DFT results

When a short-circuited Au(111)/Hf0.5Zr0.5O2(001)/Au(111) capacitor with a polar Pca2_1 film (8 cation planes thick, ordered alloy, fcc Au strained to fit the film, abrupt single-domain model, polarization counted from cubic fluorite) is calculated with RPBE on r²SCAN+rVV10 geometries (remark: the same calculation in HSE06 missed its lab check; an electrode reconstructed), the electron injection barrier at the electrode from which the polarization points away is 2.64 eV, the Φn (P pointing toward the interface) is 2.59 eV, the hole Schottky barrier height with polarization pointing away from the interface is 1.58 eV and the hole injection barrier at the electrode to which the polarization points is 1.63 eV.
We ran PBEsol on 2D SnS (monolayer, SnS prototype) (at -2% strain along the armchair axis with the other axis held, relaxed from a polar start) (remark: not checked against measurements; it has no polar well) and found that its valence-band maximum (VBM) vs. vacuum above the slab is -4.386 eV and its energy of the conduction band bottom with the top-side vacuum level set to zero is -3.179 eV.